First-principles data

monoclinic HfO2 (space group P21/c), Mg on Hf's site next to Ta on Hf's site, charge 0, spin 1/2, about C1 symmetry, nucleus: Hf with 7 O at 2.03 to 2.21 Å, 2.17 Å from the atom with the most spin | PBEsol on HSE06 geometries (remark: this charge is never the stable one) | ∫(ρ↑ − ρ↓) dV over the atom's Voronoi cell: -0.011 electrons
C (space group Fd-3m), Mg on C's site next to S on C's site, charge -1, spin 1/2, about Cs symmetry, nucleus: C with 4 C at 1.53 to 1.55 Å, 2.52 Å from the atom with the most spin, mean of 2 alike | r2SCAN on HSE06 geometries (remark: this charge is never the stable one; probably depends on the cell's size) | ∫(ρ↑ − ρ↓) dV over the atom's Voronoi cell: 0.017 electrons
cubic Y2O3 (space group Ia-3), Si on Y's site next to a vacancy of Y, charge -1, spin 1/2, on the Y site with 6 O at a mean 2.28 Å and the Y site with 6 O at a mean 2.28 Å, about C1 symmetry, nucleus: Y with 6 O at 2.24 to 2.35 Å, 5.32 Å from the atom with the most spin | PBEsol on HSE06 geometries (remark: this charge is never the stable one) | ∫(ρ↑ − ρ↓) dV over the atom's Voronoi cell: 0.001 electrons
monoclinic ZrO2 (space group P21/c), N on O's site next to Ti on Zr's site, charge +2, spin 1/2, on the O site with 3 Zr at a mean 2.09 Å, about C1 symmetry, nucleus: Zr with 7 O at 2.02 to 2.29 Å, 3.07 Å from the atom with the most spin | r2SCAN on HSE06 geometries | ∫(ρ↑ − ρ↓) dV over the atom's Voronoi cell: 0.013 electrons